Calculated properties

We ran DFT-r2SCAN on TbHoCF2 (space group P3m1, trigonal) and found that its hole effective mass m_h* in the (001) plane is 1.6 mₑ and its hole effective mass along c is 15 mₑ.